Calculated properties

Crystal  Space group  Case  Theory  Remark  Result
monoclinic Ga₂O₃  -  (C(O)–V(O)) defect complex, on the O site with 4 Ga neighbours at a mean 2.01 Å and the O site with 3 Ga neighbours at a mean 1.87 Å, net spin 1 μB at charge -1 and 0 μB at charge -2, in a metastable form at charge -1  r2SCAN meta-GGA  one charge is never the lowest (negative U); such energies were too low in their lab check  optical ionization energy (vertical) for electron detrapping from charge -2 1.65 eV
ZnGaInO₄  P2/m, No. 10  (Mg(Zn)–N(O)) defect complex, with its cations ordered, on the O site with 2 Ga + 2 Zn neighbours at a mean 2.03 Å, net spin 1 μB at charge 0 and 0 μB at charge -1  DD-r2SCAN  the pair isn't bound at some charges; such values missed their lab check  optical ionization energy (vertical) for electron detrapping from charge -1 2.57 eV; vertical photoluminescence energy for hole capture at charge -1 1.51 eV; optical ionization energy (vertical) for hole detrapping from charge 0 4.07 eV
GaAs  -  Cᵢ, net spin 2 μB at charge 0 and 1 μB at charge -1  HSE06 hybrid DFT  the spin is unsure; such energies were too low in their lab check  optical ionization energy (vertical) for electron detrapping from charge -1 0.70 eV; vertical photoluminescence energy for hole capture at charge -1 0.65 eV
HfO2  Pca21  In on Hf's site, net spin 1 μB at charge -2 and 0 μB at charge -3  r2SCAN meta-GGA  one charge is never the lowest (negative U); the same atoms are lower as another defect; such energies were too low in their lab check  optical ionization energy (vertical) for electron detrapping from charge -3 1.87 eV; vertical photoluminescence energy for hole capture at charge -3 3.07 eV
bixbyite In₂O₃  Ia3̄, No. 206  (Ga(In)–V(In)) defect complex, on the In site with 6 O neighbours at a mean 2.19 Å and the In site with 6 O neighbours at a mean 2.19 Å, net spin 2 μB at charge +1 and 1 μB at charge 0  HSE06 hybrid DFT  the same atoms are lower as another defect; the host also self-traps holes; such energies were too low in their lab check  optical ionization energy (vertical) for hole detrapping from charge +1 1.94 eV
tetragonal TiSrO₃  -  Os(Ti), net spin 2 μB at charge 0 and 1 μB at charge -1  r2SCAN meta-GGA  depends on the cell's size; may include a distortion of the host itself; such energies were too low in their lab check  optical ionization energy (vertical) for electron detrapping from charge -1 0.77 eV; vertical photoluminescence energy for hole capture at charge -1 1.53 eV
tetragonal rutile SnO<sub>2</sub>  -  rhenium-on-tin substitution, net spin moment: 2 μB for charge +1, 3 μB for charge 0  r2SCAN meta-GGA  one charge would lose its carrier to a band; such energies were too low in their lab check  optical ionization energy (vertical) for electron detrapping from charge 0 0.72 eV; vertical photoluminescence energy for hole capture at charge 0 1.06 eV
cubic Sc₂O₃  -  Zr(Sc), on the Sc site with 6 O neighbours at a mean 2.12 Å, net spin 0 μB at charge +1 and 1 μB at charge 0  HISS  one charge is never the lowest (negative U); such values missed their lab check  optical ionization energy (vertical) for electron detrapping from charge 0 2.15 eV; vertical photoluminescence energy for hole capture at charge 0 4.51 eV
AlN  -  Nᵢ, net spin 1 μB at charge -2 and 0 μB at charge -3  DD-r2SCAN  one charge is never the lowest (negative U); such values missed their lab check  optical ionization energy (vertical) for electron detrapping from charge -3 3.40 eV; vertical photoluminescence energy for hole capture at charge -3 3.25 eV; optical ionization energy (vertical) for hole detrapping from charge -2 6.62 eV
4H-SiC  -  (N(C)–O(C)) defect complex, on the hexagonal site of C and the quasi-cubic site of C, net spin 0 μB at charge +1 and 1 μB at charge 0, in a metastable form at charge +1  DD-r2SCAN  one charge is never the lowest (negative U); such values missed their lab check  optical ionization energy (vertical) for electron detrapping from charge 0 1.52 eV; vertical photoluminescence energy for hole capture at charge 0 1.98 eV
ZrHfO₄  Pc, No. 7  S(O), on the O site with 2 Hf + 2 Zr neighbours at a mean 2.19 Å, net spin 1 μB at charge +5 and 0 μB at charge +4, in a metastable form at charge +5  HSE06 hybrid DFT  it has rearranged away from the named sites; one charge is never the lowest (negative U); an unsure charge correction; a lower structure may be missing; the host also self-traps holes; such energies were too low in their lab check  optical ionization energy (vertical) for hole detrapping from charge +5 1.28 eV
sinoite (Si₂N₂O)  -  F(O), net spin 0 μB at charge +1 and 1 μB at charge 0  HISS  one charge is never the lowest (negative U); such values missed their lab check  optical ionization energy (vertical) for electron detrapping from charge 0 5.16 eV; vertical photoluminescence energy for hole capture at charge 0 2.27 eV
InP  -  Pᵢ, net spin 0 μB at charge +1 and 1 μB at charge 0  HISS  a lower electronic state was found; such values missed their lab check  optical ionization energy (vertical) for electron detrapping from charge 0 1.50 eV; vertical photoluminescence energy for hole capture at charge 0 0.22 eV
GaN  -  (Li(Ga)–Mg(Ga)) defect complex, net spin 1 μB at charge 0 and 2 μB at charge -1, in a metastable form at charge -1  DD-r2SCAN  such values missed their lab check  optical ionization energy (vertical) for electron detrapping from charge -1 1.82 eV; vertical photoluminescence energy for hole capture at charge -1 1.87 eV
monoclinic ZrO₂  P2₁/c, No. 14  Nᵢ, net spin 0 μB at charge +5 and 1 μB at charge +4, in a metastable form at charge +5  DD-r2SCAN  a lower electronic state was found; one charge is never the lowest (negative U); an unsure charge correction; the host also self-traps holes; such values missed their lab check  optical ionization energy (vertical) for hole detrapping from charge +5 2.24 eV
quartz (SiO₂)  P3₂21, No. 154  (As(Si)–C(O)) defect complex, net spin 0 μB at charge -1 and 1 μB at charge -2, in a metastable form at charge -1  HSE06 hybrid DFT  it has rearranged away from the named sites; one charge is never the lowest (negative U); the pair isn't bound at some charges; such energies were too low in their lab check  optical ionization energy (vertical) for electron detrapping from charge -2 3.07 eV; vertical photoluminescence energy for hole capture at charge -2 4.75 eV